Relaxed structures from a DFT study of Zn on Se's site in free-standing monolayer 2H-WSe2

They can include metastable forms and reference structures, such as a clean host or a free molecule. Learned potentials proposed many of the starting structures, and made any amorphous part.

A slab (Se71W36Zn, charge +2), relaxed in r2SCAN+rVV10:
108
Lattice="19.7951 0 0 -9.8975 17.143 0 0 0 19" pbc="T T F"
Se 0 1.906 7.67
Se 3.304 1.925 7.748
Se 16.492 1.925 7.748
Se -1.67 4.753 7.748
Se 1.671 4.753 7.748
Se 6.6 1.912 7.804
Se 9.898 1.909 7.814
Se 13.196 1.912 7.804
Se 4.956 4.766 7.807
Se 8.251 4.765 7.813
Se 11.545 4.765 7.813
Se 14.84 4.766 7.807
Se -3.306 7.615 7.806
Se 0 7.611 7.805
Se 3.307 7.615 7.805
Se 6.603 7.62 7.814
Se 9.898 7.62 7.819
Se 13.193 7.62 7.814
Se -4.953 10.474 7.816
Se -1.652 10.473 7.805
Se 1.653 10.473 7.805
Se 4.954 10.474 7.816
Se 8.25 10.473 7.815
Se 11.546 10.473 7.815
Se -6.605 13.33 7.807
Se -3.302 13.331 7.805
Se 0 13.332 7.809
Se 3.303 13.331 7.804
Se 6.606 13.33 7.806
Se 9.898 13.326 7.809
Se -8.268 16.18 7.754
Se -4.954 16.193 7.804
Se -1.65 16.193 7.804
Se 1.65 16.193 7.804
Se 4.955 16.193 7.804
Se 8.269 16.18 7.753
W 3.248 0.03 9.432
W 16.547 0.03 9.432
W 0 0.058 9.377
W -1.607 2.83 9.369
W 1.607 2.831 9.369
W 0 5.651 9.432
W 6.595 0.008 9.468
W 9.898 0 9.474
W 13.2 0.008 9.467
W 4.933 2.855 9.464
W 8.242 2.86 9.479
W 11.553 2.86 9.479
W 14.863 2.855 9.464
W -3.289 5.698 9.465
W 3.29 5.699 9.465
W 6.602 5.716 9.48
W 9.898 5.714 9.484
W 13.194 5.716 9.48
W -1.655 8.563 9.469
W 1.656 8.563 9.469
W 4.949 8.564 9.481
W 8.248 8.572 9.485
W 11.547 8.572 9.485
W 14.846 8.564 9.481
W -3.299 11.428 9.475
W 0 11.421 9.472
W 3.3 11.428 9.475
W 6.605 11.432 9.481
W 9.898 11.426 9.481
W 13.191 11.432 9.481
W -8.256 14.302 9.467
W -4.957 14.285 9.469
W -1.655 14.288 9.471
W 1.656 14.288 9.471
W 4.958 14.284 9.469
W 8.256 14.302 9.467
Se 3.237 1.903 11.101
Se 6.583 1.904 11.138
Se 9.898 1.904 11.142
Se 13.213 1.904 11.137
Se 16.558 1.902 11.102
Se -1.615 4.705 11.103
Se 1.616 4.705 11.103
Se 4.944 4.758 11.134
Se 8.246 4.76 11.15
Se 11.549 4.76 11.15
Se 14.852 4.757 11.134
Se -3.291 7.604 11.138
Se 0 7.577 11.11
Se 3.291 7.604 11.138
Se -4.948 10.476 11.143
Se -1.647 10.468 11.139
Se 1.648 10.468 11.139
Se 4.949 10.476 11.143
Se -6.606 13.348 11.139
Se -3.304 13.338 11.139
Se 0 13.333 11.133
Se 3.305 13.338 11.138
Se 6.606 13.348 11.139
Se 9.898 13.341 11.137
Se -8.278 16.249 11.104
Se -4.983 16.211 11.111
Se -1.657 16.192 11.138
Se 1.657 16.192 11.138
Se 4.983 16.211 11.11
Se 8.278 16.248 11.104
Se 6.597 7.617 11.151
Se 9.898 7.619 11.153
Se 13.199 7.617 11.151
Se 8.248 10.479 11.151
Se 11.547 10.479 11.152
Zn 0.001 1.934 11.33

A slab (Se71W36Zn, net moment 2 μB), relaxed in r2SCAN+rVV10:
108
Lattice="19.7951 0 0 -9.8975 17.143 0 0 0 19" pbc="T T F"
Se 0.001 1.905 7.824
Se 3.323 1.902 7.802
Se 16.474 1.902 7.803
Se -1.659 4.783 7.803
Se 1.658 4.784 7.802
Se -8.234 16.172 7.802
Se 8.233 16.172 7.802
Se 6.605 1.907 7.855
Se 9.898 1.906 7.866
Se 13.19 1.906 7.855
Se 4.954 4.765 7.855
Se 8.251 4.763 7.865
Se 11.546 4.763 7.866
Se 14.842 4.764 7.857
Se -3.304 7.623 7.855
Se 0 7.623 7.853
Se 3.305 7.624 7.854
Se 6.601 7.62 7.865
Se 9.898 7.619 7.87
Se 13.195 7.62 7.866
Se -4.949 10.475 7.866
Se -1.65 10.478 7.859
Se 1.651 10.479 7.859
Se 4.95 10.476 7.865
Se 8.248 10.473 7.865
Se 11.548 10.473 7.866
Se -6.596 13.326 7.855
Se -3.297 13.331 7.859
Se 0 13.333 7.863
Se 3.297 13.331 7.859
Se 6.597 13.326 7.854
Se 9.898 13.328 7.855
Se -4.944 16.188 7.853
Se -1.647 16.19 7.859
Se 1.647 16.19 7.859
Se 4.945 16.188 7.853
W 1.68 2.875 9.44
W 18.119 2.873 9.443
W 9.897 17.109 9.441
W 3.28 0.011 9.492
W 6.6 0.003 9.519
W 13.196 0.002 9.52
W 16.515 0.011 9.492
W 14.853 2.849 9.51
W 4.942 2.85 9.509
W 8.246 2.857 9.529
W 11.55 2.857 9.53
W -3.29 5.712 9.51
W 0 5.692 9.492
W 3.29 5.712 9.508
W 6.599 5.715 9.527
W 9.898 5.713 9.534
W 13.196 5.714 9.528
W -4.948 8.569 9.53
W -1.653 8.571 9.52
W 1.653 8.571 9.519
W 4.948 8.569 9.528
W 8.248 8.572 9.533
W 11.548 8.572 9.534
W -6.6 11.43 9.529
W -3.297 11.429 9.528
W 0 11.426 9.526
W 3.298 11.429 9.527
W 6.6 11.43 9.528
W 9.898 11.428 9.527
W -8.245 14.295 9.509
W -4.95 14.283 9.519
W -1.651 14.287 9.526
W 1.651 14.286 9.526
W 4.951 14.283 9.519
W 8.246 14.295 9.508
W 0 17.141 9.528
Zn 0.007 1.903 11.177
Se 3.261 1.903 11.162
Se 6.586 1.904 11.186
Se 9.898 1.903 11.193
Se 13.21 1.904 11.186
Se 16.534 1.901 11.163
Se -1.628 4.73 11.163
Se 1.629 4.731 11.162
Se 4.938 4.756 11.176
Se 8.244 4.76 11.196
Se 11.551 4.76 11.196
Se 14.857 4.755 11.178
Se -3.292 7.608 11.186
Se 0.001 7.599 11.168
Se 3.293 7.608 11.185
Se 6.595 7.617 11.195
Se 9.898 7.619 11.198
Se 13.2 7.617 11.197
Se -4.948 10.476 11.193
Se -1.648 10.471 11.191
Se 1.649 10.471 11.19
Se 4.948 10.476 11.192
Se 8.248 10.48 11.196
Se 11.547 10.48 11.196
Se -6.604 13.345 11.186
Se -3.303 13.336 11.191
Se 0 13.333 11.19
Se 3.303 13.336 11.19
Se 6.605 13.344 11.185
Se 9.898 13.345 11.176
Se -8.265 16.226 11.162
Se -4.966 16.201 11.168
Se -1.654 16.192 11.191
Se 1.654 16.191 11.191
Se 4.967 16.2 11.168
Se 8.265 16.223 11.162

A slab (Se71W36Zn), relaxed in r2SCAN+rVV10:
108
Lattice="19.7951 0 0 -9.8975 17.143 0 0 0 19" pbc="T T F"
Se 0 1.869 7.798
Se -1.661 4.796 7.785
Se 1.662 4.795 7.786
Se 0.001 7.656 7.83
Se -1.652 10.496 7.847
Se 1.653 10.496 7.848
Se -6.588 13.313 7.846
Se 6.589 13.313 7.847
Se 9.898 13.3 7.837
Se -8.22 16.142 7.793
Se 8.221 16.143 7.794
Se 3.255 1.918 7.858
Se 6.581 1.911 7.881
Se 9.898 1.911 7.893
Se 13.215 1.911 7.881
Se 16.54 1.918 7.857
Se 4.942 4.752 7.875
Se 8.244 4.752 7.889
Se 11.551 4.752 7.889
Se 14.853 4.752 7.874
Se -3.306 7.626 7.851
Se 3.306 7.625 7.852
Se 6.598 7.604 7.87
Se 9.898 7.599 7.878
Se 13.198 7.604 7.87
Se -4.947 10.471 7.858
Se 4.947 10.471 7.859
Se 8.245 10.453 7.859
Se 11.551 10.453 7.858
Se -3.297 13.343 7.858
Se 3.299 13.343 7.859
Se 0.001 13.352 7.863
Se -4.952 16.198 7.861
Se -1.651 16.205 7.877
Se 1.653 16.205 7.877
Se 4.954 16.198 7.861
W 9.9 17.048 9.432
W 6.585 0.006 9.538
W 9.898 0.003 9.548
W 13.211 0.006 9.539
W 4.913 2.853 9.534
W 14.882 2.853 9.534
W -1.534 2.965 9.45
W 1.533 2.963 9.452
W -3.273 5.718 9.516
W 0 5.724 9.473
W 3.273 5.717 9.517
W 6.587 5.709 9.544
W 13.208 5.71 9.543
W -4.946 8.568 9.526
W -1.653 8.588 9.506
W 1.653 8.587 9.506
W 4.947 8.568 9.527
W 8.245 8.559 9.536
W 11.551 8.559 9.535
W -3.299 11.435 9.52
W 0 11.439 9.517
W 3.3 11.435 9.521
W 6.598 11.419 9.521
W 9.898 11.407 9.516
W 13.197 11.418 9.521
W -4.955 14.284 9.518
W -1.654 14.293 9.531
W 1.654 14.293 9.531
W 4.956 14.285 9.519
W 8.247 14.266 9.495
W 11.549 14.266 9.494
W -6.645 17.118 9.502
W 6.646 17.119 9.502
W 8.233 2.852 9.555
W 11.563 2.852 9.555
W 9.898 5.704 9.551
Se 3.164 1.914 11.138
Se 16.633 1.915 11.138
Zn -0.002 1.726 11.197
Se 6.559 1.903 11.21
Se 9.898 1.904 11.215
Se 13.236 1.903 11.21
Se -1.591 4.784 11.181
Se 1.59 4.783 11.181
Se 4.916 4.757 11.195
Se 8.236 4.759 11.215
Se 11.559 4.759 11.214
Se 14.879 4.758 11.194
Se -3.285 7.623 11.181
Se 0 7.628 11.155
Se 3.285 7.622 11.181
Se 6.588 7.617 11.202
Se 9.898 7.615 11.205
Se 13.207 7.617 11.202
Se -4.945 10.477 11.187
Se -1.648 10.483 11.18
Se 1.649 10.483 11.181
Se 4.946 10.477 11.188
Se 8.247 10.47 11.19
Se 11.549 10.47 11.19
Se -6.606 13.33 11.178
Se -3.308 13.338 11.189
Se 0 13.337 11.19
Se 3.308 13.338 11.19
Se 6.607 13.33 11.179
Se 9.898 13.319 11.164
Se -8.273 16.173 11.168
Se -4.982 16.196 11.179
Se -1.66 16.192 11.204
Se 1.661 16.193 11.204
Se 4.983 16.196 11.18
Se 8.275 16.174 11.168

A slab (Se71W36Zn, net moment 4 μB), relaxed in r2SCAN+rVV10:
108
Lattice="19.7951 0 0 -9.8975 17.143 0 0 0 19" pbc="T T F"
Se -0.001 1.905 7.639
Se 3.316 1.901 7.687
Se 6.602 1.903 7.742
Se 13.195 1.906 7.742
Se 16.48 1.896 7.679
Se -1.65 4.78 7.679
Se 1.656 4.772 7.689
Se 4.949 4.763 7.739
Se 14.843 4.764 7.734
Se -3.301 7.62 7.742
Se -0.001 7.627 7.731
Se 3.304 7.623 7.74
Se -1.648 10.48 7.747
Se 1.65 10.477 7.748
Se -6.595 13.331 7.742
Se -3.297 13.33 7.748
Se -0.002 13.334 7.75
Se 3.299 13.332 7.748
Se 6.597 13.327 7.74
Se 9.896 13.333 7.739
Se -8.238 16.178 7.688
Se -4.946 16.189 7.736
Se -1.645 16.19 7.748
Se 1.647 16.187 7.747
Se 4.942 16.187 7.731
Se 8.243 16.18 7.689
Se 9.895 1.906 7.752
Se 8.251 4.762 7.754
Se 11.546 4.76 7.754
Se 6.599 7.618 7.755
Se 9.896 7.62 7.758
Se 13.198 7.621 7.754
Se -4.951 10.478 7.752
Se 4.948 10.477 7.752
Se 8.25 10.476 7.755
Se 11.548 10.474 7.754
W 0.005 0.027 9.312
W -1.636 2.849 9.298
W 1.63 2.839 9.311
W 3.277 0.013 9.374
W 9.9 0 9.416
W 13.199 0 9.404
W 16.513 0.007 9.371
W 4.936 2.851 9.392
W 8.242 2.856 9.417
W 11.55 2.852 9.415
W 14.869 2.853 9.387
W -3.284 5.697 9.387
W 0.002 5.697 9.371
W 3.284 5.708 9.39
W 6.595 5.708 9.414
W 9.9 5.714 9.422
W 13.201 5.712 9.412
W -4.943 8.572 9.416
W -1.648 8.57 9.404
W 1.649 8.563 9.405
W 4.946 8.571 9.416
W 8.245 8.573 9.422
W 11.549 8.57 9.422
W -6.6 11.434 9.417
W -3.298 11.426 9.416
W 0.002 11.43 9.414
W 3.297 11.43 9.416
W 6.598 11.431 9.416
W 9.901 11.434 9.414
W -8.248 14.3 9.392
W -4.949 14.288 9.406
W -1.652 14.287 9.415
W 1.65 14.284 9.414
W 4.956 14.29 9.405
W 8.246 14.302 9.39
W -3.301 17.141 9.406
Se 3.23 1.908 11.038
Se 16.573 1.904 11.032
Se -1.61 4.695 11.031
Se 1.614 4.694 11.034
Se -8.285 16.249 11.038
Se 8.289 16.255 11.035
Se 6.576 1.902 11.071
Se 9.896 1.904 11.082
Se 13.224 1.906 11.066
Se 14.868 4.75 11.061
Se 4.926 4.751 11.062
Se 8.244 4.759 11.083
Se 11.555 4.756 11.081
Se -3.286 7.595 11.067
Se -0.001 7.591 11.056
Se 3.289 7.6 11.071
Se 6.592 7.613 11.082
Se 9.897 7.62 11.087
Se 13.206 7.615 11.081
Se -4.949 10.478 11.082
Se -1.646 10.469 11.078
Se 1.648 10.466 11.077
Se 4.947 10.478 11.082
Se 8.25 10.485 11.082
Se 11.547 10.481 11.083
Se -3.304 13.336 11.078
Se -0.001 13.334 11.081
Se 3.308 13.339 11.076
Se -6.607 13.354 11.072
Se 6.61 13.352 11.071
Se 9.895 13.359 11.062
Se -4.975 16.206 11.056
Se -1.654 16.194 11.078
Se 1.657 16.191 11.078
Se 4.973 16.206 11.056
Zn -0.012 1.909 11.361

A slab (Se71W36Zn, charge +1, net moment 1 μB), relaxed in r2SCAN+rVV10:
108
Lattice="19.7951 0 0 -9.8975 17.143 0 0 0 19" pbc="T T F"
Se -0.018 1.894 7.748
Se 3.281 1.923 7.806
Se 6.589 1.912 7.844
Se 13.197 1.912 7.839
Se 16.487 1.915 7.784
Se 1.656 4.735 7.807
Se -1.669 4.798 7.75
Se 11.537 4.761 7.844
Se 14.834 4.766 7.826
Se -3.308 7.632 7.817
Se 0.006 7.624 7.824
Se 3.302 7.606 7.844
Se 9.888 7.613 7.848
Se 13.187 7.619 7.832
Se -4.949 10.476 7.828
Se -1.644 10.482 7.825
Se 1.659 10.478 7.837
Se 8.243 10.467 7.845
Se 11.543 10.468 7.833
Se -6.591 13.319 7.818
Se -3.29 13.335 7.825
Se 0.01 13.339 7.838
Se 3.31 13.336 7.843
Se 6.606 13.329 7.84
Se 9.895 13.32 7.828
Se -8.227 16.154 7.752
Se -4.941 16.192 7.825
Se -1.643 16.197 7.837
Se 1.657 16.197 7.843
Se 4.962 16.197 7.843
Se 8.254 16.178 7.786
Se 9.894 1.91 7.851
Se 4.941 4.757 7.853
Se 8.239 4.76 7.853
Se 6.593 7.611 7.853
Se 4.952 10.47 7.852
W 1.579 2.813 9.441
W -1.637 2.921 9.395
W -9.833 17.123 9.397
W 3.263 0.001 9.462
W 6.597 0.003 9.5
W 9.901 0.001 9.51
W 13.208 0.01 9.505
W 16.542 0.027 9.474
W 4.922 2.847 9.509
W 8.237 2.857 9.517
W 11.552 2.86 9.512
W 14.863 2.862 9.489
W -3.293 5.72 9.474
W -0.016 5.682 9.461
W 3.278 5.695 9.509
W 6.59 5.709 9.521
W 9.892 5.711 9.516
W 13.192 5.718 9.5
W -1.654 8.573 9.485
W 1.652 8.568 9.499
W 4.944 8.562 9.518
W 8.243 8.567 9.517
W 11.544 8.569 9.505
W 14.843 8.571 9.493
W -3.296 11.43 9.491
W 0.004 11.428 9.498
W 3.303 11.43 9.51
W 6.604 11.431 9.513
W 9.899 11.422 9.502
W 13.195 11.425 9.493
W -8.239 14.287 9.476
W -4.949 14.28 9.485
W -1.648 14.289 9.498
W 1.66 14.291 9.507
W 4.964 14.289 9.506
W 8.261 14.297 9.49
Se 3.222 1.881 11.14
Se 16.567 1.925 11.135
Se 1.591 4.705 11.139
Se -1.639 4.758 11.137
Se -0.007 7.596 11.139
Se -8.245 16.202 11.139
Se -4.971 16.195 11.139
Se 8.302 16.243 11.136
Se 6.578 1.897 11.175
Se 9.898 1.905 11.177
Se 13.22 1.913 11.169
Se 4.929 4.75 11.178
Se 8.242 4.758 11.185
Se 11.551 4.764 11.176
Se 14.855 4.769 11.151
Se -3.297 7.617 11.15
Se 3.282 7.604 11.175
Se 6.592 7.615 11.186
Se 9.898 7.619 11.179
Se 13.2 7.621 11.167
Se -4.946 10.477 11.157
Se -1.649 10.472 11.157
Se 1.648 10.473 11.168
Se 4.949 10.476 11.177
Se 8.252 10.478 11.177
Se 11.551 10.477 11.167
Se -6.598 13.335 11.152
Se -3.301 13.335 11.158
Se 0.003 13.334 11.164
Se 3.31 13.341 11.173
Se 6.617 13.349 11.17
Se 9.909 13.337 11.152
Se -1.653 16.189 11.168
Se 1.662 16.196 11.173
Se 4.986 16.212 11.151
Zn -0.178 1.806 11.252

A slab (Se71W36Zn, charge +1, net moment 3 μB), relaxed in r2SCAN+rVV10:
108
Lattice="19.7951 0 0 -9.8975 17.143 0 0 0 19" pbc="T T F"
Se 0.001 1.905 7.833
Se 3.324 1.897 7.803
Se 16.473 1.896 7.803
Se -1.655 4.782 7.801
Se 1.655 4.783 7.8
Se -8.237 16.172 7.809
Se 8.237 16.172 7.808
Se 6.603 1.905 7.854
Se 9.898 1.908 7.863
Se 13.194 1.905 7.855
Se 4.952 4.765 7.854
Se 8.253 4.762 7.864
Se 11.544 4.761 7.865
Se 14.844 4.765 7.856
Se -3.306 7.621 7.855
Se 0 7.625 7.853
Se 3.307 7.622 7.854
Se 6.599 7.619 7.864
Se 9.898 7.621 7.868
Se 13.197 7.619 7.865
Se -4.95 10.478 7.864
Se -1.649 10.478 7.858
Se 1.649 10.477 7.858
Se 4.95 10.478 7.863
Se 8.251 10.474 7.865
Se 11.546 10.473 7.866
Se -6.596 13.327 7.856
Se -3.3 13.33 7.859
Se 0 13.335 7.86
Se 3.3 13.33 7.859
Se 6.597 13.325 7.855
Se 9.898 13.332 7.856
Se -4.946 16.19 7.852
Se -1.645 16.189 7.859
Se 1.646 16.189 7.859
Se 4.945 16.19 7.853
W 1.688 2.878 9.444
W 18.11 2.877 9.444
W 3.279 0.008 9.497
W 6.601 0.001 9.52
W 9.898 0.003 9.528
W 13.194 0.001 9.52
W 16.516 0.006 9.497
W 4.942 2.852 9.51
W 8.244 2.855 9.528
W 11.552 2.854 9.529
W 14.856 2.851 9.511
W -3.284 5.707 9.51
W 0.001 5.695 9.494
W 3.285 5.708 9.508
W 6.601 5.711 9.527
W 9.899 5.717 9.533
W 13.195 5.712 9.528
W -4.947 8.573 9.53
W -1.655 8.569 9.52
W 1.655 8.568 9.519
W 4.949 8.573 9.528
W 8.245 8.57 9.533
W 11.55 8.569 9.534
W -3.296 11.426 9.528
W 0.001 11.431 9.526
W 3.296 11.427 9.527
W 6.601 11.428 9.529
W 9.898 11.432 9.529
W 13.194 11.429 9.53
W -8.244 14.293 9.513
W -4.951 14.287 9.521
W -1.652 14.285 9.526
W 1.652 14.284 9.526
W 4.952 14.287 9.521
W 8.244 14.293 9.512
W 9.898 17.108 9.454
Zn 0.005 1.909 11.188
Se 3.265 1.901 11.167
Se 6.585 1.903 11.187
Se 9.898 1.906 11.194
Se 13.212 1.903 11.188
Se 16.533 1.899 11.167
Se -1.623 4.728 11.169
Se 1.626 4.729 11.168
Se 4.938 4.758 11.178
Se 8.247 4.759 11.196
Se 11.549 4.758 11.197
Se 14.858 4.757 11.179
Se -3.294 7.606 11.187
Se 0 7.603 11.17
Se 3.295 7.606 11.185
Se 6.594 7.615 11.196
Se 9.897 7.621 11.2
Se 13.202 7.615 11.197
Se -4.948 10.479 11.196
Se -1.646 10.471 11.192
Se 1.647 10.47 11.191
Se 4.948 10.478 11.195
Se 8.25 10.479 11.197
Se 11.546 10.478 11.197
Se -6.602 13.343 11.189
Se -3.304 13.335 11.192
Se 0 13.335 11.192
Se 3.305 13.335 11.191
Se 6.603 13.342 11.188
Se 9.897 13.346 11.181
Se -8.264 16.222 11.171
Se -4.964 16.201 11.173
Se -1.652 16.191 11.191
Se 1.652 16.19 11.191
Se 4.964 16.2 11.172
Se 8.264 16.22 11.171

A slab (Se71W36Zn, charge +1, net moment 1 μB), relaxed in HSE06:
108
Lattice="19.7233 0 0 -9.8616 17.0809 0 0 0 19" pbc="T T F"
Se -0.018 1.889 7.723
Se -1.665 4.776 7.728
Se -8.203 16.099 7.728
Se 3.269 1.916 7.773
Se 6.565 1.905 7.808
Se 9.859 1.903 7.816
Se 13.149 1.905 7.807
Se 16.427 1.908 7.76
Se 1.65 4.718 7.776
Se 4.923 4.74 7.817
Se 8.21 4.744 7.817
Se 11.497 4.745 7.811
Se 14.781 4.748 7.798
Se -3.296 7.603 7.79
Se 0.004 7.595 7.794
Se 3.289 7.579 7.81
Se 6.57 7.585 7.818
Se 9.854 7.587 7.815
Se 13.14 7.592 7.803
Se -4.932 10.438 7.799
Se -1.639 10.443 7.795
Se 1.652 10.44 7.804
Se 4.934 10.433 7.817
Se 8.214 10.431 7.812
Se 11.501 10.431 7.803
Se -6.569 13.272 7.789
Se -3.28 13.285 7.794
Se 0.009 13.289 7.805
Se 3.297 13.287 7.809
Se 6.582 13.282 7.808
Se 9.859 13.274 7.798
Se -4.925 16.132 7.792
Se -1.638 16.137 7.802
Se 1.651 16.138 7.809
Se 4.944 16.139 7.811
Se 8.225 16.121 7.762
W 3.253 0.002 9.428
W 16.478 0.025 9.444
W 1.579 2.805 9.407
W -1.631 2.905 9.37
W -3.282 5.698 9.445
W -0.015 5.662 9.43
W -8.211 14.237 9.445
W -9.8 17.068 9.372
W 6.573 0.003 9.461
W 9.865 0.001 9.471
W 13.159 0.01 9.469
W 4.905 2.838 9.47
W 8.207 2.847 9.477
W 11.509 2.849 9.475
W 14.806 2.852 9.457
W 3.267 5.675 9.471
W 6.566 5.688 9.481
W 9.856 5.691 9.478
W 13.144 5.697 9.467
W -1.648 8.541 9.453
W 1.646 8.536 9.463
W 4.926 8.531 9.478
W 8.213 8.537 9.479
W 11.502 8.539 9.471
W 14.789 8.54 9.461
W -3.285 11.388 9.458
W 0.003 11.386 9.463
W 3.29 11.389 9.472
W 6.579 11.389 9.476
W 9.863 11.382 9.467
W 13.147 11.385 9.461
W -4.932 14.229 9.451
W -1.643 14.237 9.461
W 1.652 14.239 9.469
W 4.945 14.238 9.47
W 8.23 14.244 9.458
Se 3.218 1.874 11.101
Se 6.555 1.891 11.132
Se 9.861 1.898 11.134
Se 13.167 1.904 11.131
Se 16.498 1.917 11.102
Se -1.632 4.742 11.105
Se 1.589 4.692 11.101
Se 4.913 4.734 11.136
Se 8.212 4.741 11.142
Se 11.507 4.746 11.137
Se 14.799 4.751 11.117
Se -3.285 7.59 11.116
Se -0.005 7.57 11.102
Se 3.272 7.577 11.133
Se 6.568 7.587 11.143
Se 9.861 7.591 11.138
Se 13.15 7.594 11.13
Se -4.929 10.44 11.121
Se -1.643 10.435 11.12
Se 1.642 10.435 11.128
Se 4.931 10.437 11.136
Se 8.221 10.439 11.137
Se 11.508 10.439 11.13
Se -6.574 13.288 11.115
Se -3.289 13.287 11.119
Se 0.002 13.286 11.124
Se 3.296 13.291 11.132
Se 6.59 13.298 11.131
Se 9.872 13.288 11.117
Se -8.212 16.144 11.105
Se -4.951 16.137 11.1
Se -1.648 16.131 11.126
Se 1.653 16.136 11.132
Se 4.963 16.151 11.114
Se 8.267 16.178 11.102
Zn -0.159 1.813 11.277

A slab (Se71W36Zn, net moment 2 μB), relaxed in HSE06:
108
Lattice="19.7233 0 0 -9.8616 17.0809 0 0 0 19" pbc="T T F"
Se 0 1.898 7.808
Se 3.309 1.896 7.789
Se 6.58 1.9 7.835
Se 9.862 1.899 7.844
Se 13.144 1.899 7.835
Se 16.415 1.895 7.789
Se 4.934 4.747 7.837
Se 8.22 4.745 7.843
Se 11.504 4.745 7.843
Se 14.789 4.746 7.837
Se -1.652 4.765 7.789
Se 1.652 4.766 7.788
Se -3.291 7.595 7.835
Se 0 7.594 7.834
Se 3.292 7.595 7.835
Se 6.576 7.592 7.843
Se 9.862 7.591 7.847
Se 13.148 7.592 7.843
Se -4.932 10.438 7.844
Se -1.644 10.44 7.838
Se 1.645 10.44 7.837
Se 4.932 10.438 7.843
Se 8.218 10.436 7.843
Se 11.506 10.436 7.843
Se -6.573 13.279 7.835
Se -3.286 13.283 7.838
Se 0 13.285 7.841
Se 3.286 13.284 7.837
Se 6.574 13.279 7.835
Se 9.862 13.281 7.837
Se -8.204 16.114 7.789
Se -4.929 16.131 7.835
Se -1.642 16.132 7.838
Se 1.641 16.132 7.838
Se 4.929 16.13 7.834
Se 8.205 16.114 7.788
W 1.671 2.863 9.424
W 18.054 2.862 9.425
W 9.862 17.05 9.424
W 3.269 0.011 9.474
W 6.576 0.003 9.496
W 13.148 0.002 9.495
W 16.455 0.01 9.473
W 4.925 2.841 9.488
W 8.216 2.847 9.504
W 11.508 2.847 9.503
W 14.799 2.84 9.488
W -3.279 5.692 9.488
W 0 5.673 9.473
W 3.279 5.692 9.488
W 6.575 5.694 9.502
W 9.862 5.692 9.507
W 13.148 5.694 9.502
W -4.93 8.538 9.503
W -1.646 8.54 9.496
W 1.647 8.54 9.496
W 4.93 8.538 9.503
W 8.217 8.541 9.506
W 11.507 8.541 9.506
W -6.576 11.389 9.504
W -3.286 11.388 9.502
W 0 11.385 9.5
W 3.286 11.388 9.502
W 6.576 11.389 9.503
W 9.862 11.386 9.502
W -8.215 14.242 9.488
W -4.932 14.231 9.496
W -1.645 14.235 9.5
W 1.645 14.235 9.5
W 4.933 14.231 9.496
W 8.216 14.242 9.488
W 0 17.079 9.502
Se 3.254 1.896 11.141
Se 16.469 1.895 11.141
Se -1.625 4.717 11.141
Se 1.625 4.718 11.141
Se 0 7.574 11.142
Se -4.946 16.141 11.143
Se 4.946 16.141 11.142
Se -8.233 16.162 11.141
Se 8.232 16.161 11.14
Zn 0.003 1.897 11.212
Se 6.564 1.898 11.159
Se 9.862 1.897 11.163
Se 13.16 1.897 11.159
Se 4.923 4.74 11.151
Se 8.215 4.743 11.166
Se 11.508 4.743 11.166
Se 14.801 4.74 11.151
Se -3.281 7.583 11.159
Se 3.282 7.583 11.159
Se 6.572 7.59 11.166
Se 9.862 7.591 11.167
Se 13.152 7.59 11.166
Se -4.93 10.439 11.163
Se -1.642 10.434 11.162
Se 1.643 10.435 11.162
Se 4.93 10.439 11.163
Se 8.218 10.441 11.166
Se 11.505 10.441 11.166
Se -6.579 13.294 11.159
Se -3.29 13.288 11.162
Se 0 13.285 11.16
Se 3.29 13.288 11.162
Se 6.58 13.294 11.159
Se 9.862 13.294 11.151
Se -1.647 16.133 11.162
Se 1.648 16.133 11.162
